crystal & space group & case & method & remark & result \\
\hline
H in place of one Ru atom in the top plane of the Ru(10-10) surface & - & H sits at the side of the vacancy, whose formation is included & BEEF-vdW on rescaled rev-vdW-DF2 geometries & the same calculation in rev-vdW-DF2 missed its lab check on pure metals; metastable, as the impurity lies lower away from the site & E$_{sub}$(H_Ru), references ½ H$_{2}$ gas and solid Ru 0.67 eV; impurity segregation energy, E(this site) − E(same site type 4.6 Å deep) -1.97 eV \\
4H-SiC/SiO$_{2}$ heterostructure formed on the polar faces & - & O atom (bonded to 2 Si at 1.60 to 1.76 Å with an angle of 116°; 2.9 Å from the defect's centre; 0.4 Å into the amorphous SiO2 from the interface at the C face (000-1) of 4H-SiC) at a Si vacancy (charge -1; spin moment 1 μB; 1.4 Å into the 4H-SiC from the interface at the C face (000-1) of 4H-SiC) in a stack & PBEsol ΔSCF on HSE06 geometries & atoms' shifts narrowly missed their lab check; one small model of the interface; the mean of any spin-split line; atoms move off their sites & core-level shift (CLS) of O 1s from its mean binding energy inside the pristine (defect-free) amorphous SiO$_{2}$ -2.15 eV \\
Mo(110), with half a layer of O in threefold hollows (2×1) & - & gain peak (mostly the symmetric N-H stretch of NH2 bonded to Mo and N) in the infrared difference spectrum (after less before, reacting groups only, field normal to the surface, 20 cm-1 line width) of the step N2H4 → NHNH2* + H* (N2H4 dissociates at a bond to H), 1.1 nm² cell & r2SCAN+rVV10 & such values missed their lab check in r2SCAN+rVV10; the product may have lower forms & band position (harmonic approximation) 3341 cm^-1 \\
a single F adatom on monolayer 1T-SnS2 & - & - & r2SCAN+rVV10 & not checked against measurements & adatom adsorption energy E$_{ads}$ (gas-phase atom as zero, negative if bound) -1.441 eV \\
added fluorine atom in amorphous Ti$_{37}$Al$_{27}$C$_{36}$ & - & in one cell, at the highest saddle of the easiest endless path, with nearby atoms Al 1.73, Ti 2.01, Al 2.54 Å away, without zero-point energy & PBEsol on rescaled r2SCAN geometries & not checked against measurements; a site's energy may be too low, if the glass itself settled; a cell of the glass isn't fully settled; the settled glass's own saddles weren't calculated, which makes the barrier unsure; a most stable site has a host atom moved to another place, and a lower one may have been missed; for H in metallic glasses such barriers are mostly above the measured ones; a learned potential made the glass & activation energy for diffusion 1.91 eV \\
α-cristobalite SiO2(101) with 4.9 single silanols per nm² & - & band of the Si-O stretch of O bonded to Mo and Si (mixed with the Mo-O stretch of O bonded to Mo and Si; one mode per cell) at the reacting site after the step O-Mo(NMe2)3* → O-MoH(NMe2)2* + MeN=CH2 (earlier: Mo(NMe2)4 binds at O-H and loses NMe2 as HNMe2), 1.6 nm² cell & rev-vdW-DF2 & such values missed their lab check in r2SCAN+rVV10; the product may have lower forms & band position (harmonic approximation) 1000 cm^-1 \\
rock-salt PbSe & - & phosphorus interstitial & r2SCAN+rVV10 & the spin is unsure; a lower state may be missing; this charge state isn't settled & m$_{loc}$(P), q = 0, PAW-sphere projection 0.13 μB \\
HCOOH* → HCOO* + H* on Ir(111) with 2.5 nm⁻² of preadsorbed N,N'-dimethylacetamidinate & - & 1.61 nm² cell, Me-amd: N,N'-dimethylacetamidinate & harmonic transition-state theory on RPBE//rev-vdW-DF2 & the barrier may be too high, as the path starts above the reactants' lowest state; any barrier to entering the layer is left out & base-10 logarithm of the reaction probability per incident gas molecule at 300 °C, if not blocked by the layer -7.6 \\
[Mn(C$_{2}$H$_{3}$O$_{2}$)(OH)(H$_{2}$O)$_{4}$]⁰(aq) & - & distorted octahedral, sextet, ligand bound by 1 carboxyl O; ligand, in any protonation state: acetate & ωB97M-V/SMD//B3LYP-D4 with no outer waters & - & q$_{IAO}$(Mn) 1.43 e; summed intrinsic-atomic-orbital charge over the acetate ligand -0.77 e; average IAO charge per water ligand 0.02 e; net charge of the coordinated OH group in the intrinsic atomic orbital basis -0.75 e; q$_{IAO}$(most positive H) 0.430 e; unpaired spin population on the Mn atom 4.79 \\
amorphous ternary oxide containing indium and gallium in a mole ratio of 1 to 1 & - & In atom (with a share of the trapped electrons; neighbours O at 2.12, 2.16, 2.19, 2.34 and 2.38 Å; nearest metal In at 2.77 Å; 2.69 Å from the defect) at interstitial H (charge -1; as a hydroxyl; nearest metals Ga at 2.5 Å, In at 2.5 Å, In at 2.7 Å, In at 2.7 Å and In at 2.8 Å) & HSE06 ΔSCF on r2SCAN geometries & not checked against measurements; a learned potential made the glass; it may ionize in a larger cell; metals trap two of the electrons, and in HSE06 such forms are almost never as stable as charge +1; includes a lasting rearrangement of the glass; without the cell's charged background, about 0.2 eV higher per unit of positive charge & In 3d core-level binding energy shift relative to the In average in the defect-free film -0.34 eV \\
monoclinic ZrO2 & P21/c & Nb on Zr's site next to a vacancy of O, charge +2, spin 1/2, on the O site with 3 Zr at a mean 2.09 Å, about C1 symmetry, nucleus: Nb with 6 O at 1.93 to 2.24 Å, part of the defect and with the most spin & DFT-HSE06 & transition-metal guests' couplings missed their lab check; much of the isotropic part may be the PAW potential's error; the PAW potential put a test molecule's isotropic part far off; the orbital term is left out, and may be large & ⁹³Nb isotropic hyperfine coupling constant 91.3 MHz \\
rutile GeO2 & P42/mnm & Ga on Ge's site next to Si on Ge's site, in its lowest form at each charge & DD-r2SCAN & the supercell may bias an open shell's anisotropy; not checked against measurements & lowest principal value of the force dipole tensor at defect charge q = 0 (positive when it dilates the crystal) -3.6 eV; P$_{2}$ (q = 0), elastic dipole tensor eigenvalue with P$_{1}$ ≤ P$_{2}$ ≤ P$_{3}$ (positive for expansion) -1.7 eV; highest principal component of the elastic dipole tensor, P$_{max}$ (charge state 0, positive for expansion of the host) 2.6 eV \\